At the PBEsol level, an Al4Ga2Be2O11(001) slab (C2/c, #15) shows a surface energy of 1.30 J/m2. At the r²SCAN level, an In2Ag3Mn(010) slab (Pm, #6) shows a surface energy of 0.67 J/m2. According to r²SCAN, a W3TaHf2(10-13) slab (P63/mmc, #194) has a surface energy of 2.92 J/m2. According to r2SCAN+U+rVV10, a WO3(102) slab (P21/c, #14) has a surface energy of 0.75 J/m2. At the r²SCAN level, a Pd4Fe4B(211) slab (I4/mmm, #139) shows a surface energy of 1.68 J/m2. At the r2SCAN+rVV10 level, a NaSbSe2(111) slab (C2/c, #15) shows a surface energy of 0.35 J/m2. According to r2SCAN+rVV10, a Zr4YO9(120) slab (P1, #1) (remark: may be polar) has a surface energy of 1.22 J/m2. According to r2SCAN+rVV10, an Au14GdNaSe16(10-1) slab (C2/m, #12) has a surface energy of 0.57 J/m2. At the r²SCAN level, a Ni7O8(100) slab (Fm-3m, #225) (remark: may be polar) shows a surface energy of 1.20 J/m2. At the r²SCAN level, a BaZnC2N4(001) slab (I-42d, #122) shows a surface energy of 0.75 J/m2. At the r²SCAN level, a MgCa3Li6P2N8(10-1) slab (P1, #1) (remark: may be polar) shows a surface energy of 1.09 J/m2. At the r²SCAN level, a ThCu2RaS4(001) slab (C2/m, #12) shows a surface energy of 0.40 J/m2.